Simulation summary

1. Rb₃TlW₂S₈ (P-3m1, No. 164): r²SCAN+rVV10 hole eff. mass (ab plane) 0.98 mₑ, mh* along c 3.9 mₑ
2. LuAlO₃ (P6₃/mmc, No. 194): r2SCAN average QTAIM atomic volume of Lu 11.2 Å³, average QTAIM atomic volume of Al 3.7 Å³, average QTAIM atomic volume of O 13.9 Å³
3. CsCl-type ErAu: r2SCAN unscreened Drude plasma frequency ħω_p 5.79 eV, lowest plasmon energy 11.70 eV, −Re(ε)/Im(ε) at a wavelength of 633 nm 1.1, opaque-surface solar absorptance α_sol 35 %, T_vis of a 10 nm film 55 %, absorptive part ε2 of the interband dielectric function averaged from 800 to 2500 nm 30
4. SrMg₅In₆ (Cmmm, No. 65): r2SCAN In 5s electron count per atom (filled states) 1.5, centre of gravity of the occupied In 5s states with respect to the Fermi energy -5.26 eV, In 5p electron count per atom (filled states) 2.7, centre of gravity of the occupied In 5p states with respect to the Fermi energy -2.61 eV
5. YAg(SO4)2 (R-3): r2SCAN silver electric field gradient (Vzz) 0.73 ×10²¹ V/m², asymmetry parameter of the electric field gradient at Ag 0.00, yttrium electric field gradient (Vzz) -2.89 ×10²¹ V/m², asymmetry parameter of the electric field gradient at Y 0.00, sulfur electric field gradient (Vzz) -3.25 ×10²¹ V/m², asymmetry parameter of the electric field gradient at S 0.00
6. Mg₈Pd₂Sn (Imm2, No. 44): r2SCAN spectral width of the indefinite-permittivity range 0.00 eV, absorptive part ε2 of the interband dielectric function averaged from 800 to 2500 nm 47
7. Mo₃SeCl₇ (P3m1, No. 156): r²SCAN+U+rVV10 average QTAIM atomic volume of Mo 14.6 Å³, average QTAIM atomic volume of Se 29.5 Å³, average QTAIM atomic volume of Cl 28.1 Å³
8. Fe₄Ni₁₅As (P4/mmm, No. 123): r2SCAN magnetic polarization J 1.21 T, Fermi-level spin polarization -54 %